crystal & space group & theory & result \\
\hline
VMo6 & R-3m & r2SCAN meta-GGA & nearest neighbours (Mo–Mo) 2.68 Å; nearest neighbours (V–Mo) 2.70 Å \\
hexagonal Cu3Ca7 & P63mc, hexagonal & r2SCAN meta-GGA & nearest neighbours (Ca–Cu) 2.95 Å \\
hexagonal GaAuCa & P-6m2, hexagonal & r2SCAN meta-GGA & nearest neighbours (Au–Ga) 2.60 Å; nearest neighbours (Ca–Au) 3.20 Å \\
tetragonal USrRbO4 & I4mm, tetragonal & r2SCAN+U & nearest neighbours (U–O) 2.03 Å; nearest neighbours (Sr–O) 2.50 Å; nearest neighbours (Rb–O) 2.59 Å \\
monoclinic PuCaGe2O7 & C2, monoclinic & r2SCAN meta-GGA & nearest neighbours (Ge–O) 1.75 Å; nearest neighbours (Pu–O) 2.22 Å; nearest neighbours (Ca–O) 2.32 Å \\
monoclinic Al5ZnAg6 & C2/m, monoclinic & r2SCAN meta-GGA & nearest neighbours (Ag–Al) 2.78 Å; nearest neighbours (Ag–Zn) 2.80 Å \\
cubic Zn2V3C & P4132, cubic & r2SCAN meta-GGA & nearest neighbours (V–C) 2.05 Å; nearest neighbours (Zn–Zn) 2.43 Å \\
triclinic C12H12Cl2N2O3 & P-1, triclinic & r2SCAN+rVV10 & nearest neighbours (H–N) 1.03 Å; nearest neighbours (C–H) 1.08 Å; nearest neighbours (C–O) 1.21 Å; nearest neighbours (N–N) 1.29 Å; nearest neighbours (C–N) 1.32 Å; nearest neighbours (C–C) 1.38 Å \\